First-principles data

According to r2SCAN, F4K2Sr [I-42d, No. 122] has a modulus of rigidity of 24 GPa and an E of 62 GPa.

According to G0W0 with the Bethe-Salpeter equation (from r2SCAN), TaNbO4 [I41] has a G0W0-BSE energy of the first direct exciton of 1.03 eV and a theoretical Eb of the optical-gap exciton of 0.13 eV.

According to AFQMC on cohesion (with the RPA's size correction), Cu2BeSnS4 [I-42m] has an E_coh (AFQMC) of 3.94 eV per atom and a ratio of the correlation contribution to the total cohesive energy of 44 %.

According to derived from r2SCAN and from the RPA on formation and cohesion (on r2SCAN's orbitals), Cu3S2Tl [C2/m, No. 12] has a ΔEf(RPA) − ΔEf(DFT) of -0.04 eV per atom.

At the r2SCAN+rVV10 level, AsNaS4Sr [Ama2, No. 40] shows a B0 of 33 GPa.

According to diffusion Monte Carlo on cohesion (with LDA's fixed nodes), BaCsPS4 [Pnma, No. 62] has a diffusion Monte Carlo cohesive energy of 4.00 eV per atom.

According to HSE06, F5MgSb [P2_1/c, No. 14] has a theoretical smallest direct band-gap energy Eg,dir of 5.60 eV and a theoretical SOC-corrected band gap of 5.56 eV.

According to r2SCAN, Co4Ga3Ge [R3, No. 146] has a magnetic moment per atom of 0.40 μB per atom.